Within r²SCAN, OsOF₃ [P2₁2₁2₁] is found to have a ∂Eg/∂p of -17.1 meV/GPa, a calculated band gap volume deformation potential of 0.75 eV, a calculated logarithmic volume derivative of the minimum direct bandgap of 1.23 eV, a fractional change in magnetic moment per fractional change in volume of 0.78 and a bulk modulus (K) of 44.0 GPa.
Li2NbO3 [C2/m] was studied in r²SCAN, where its ∂Eg/∂p equals -23.1 meV/GPa, its calculated band gap volume deformation potential equals 2.59 eV and its bulk modulus (K) equals 112 GPa.